Simulation summary

- O₃SSi₂ in Cc, No. 9, ordered P1 structure with 54% unlike-atom pairs: HSE06 hybrid DFT ΔE relative to the C2 ordered structure (54% unlike pairs) -5.847 meV/atom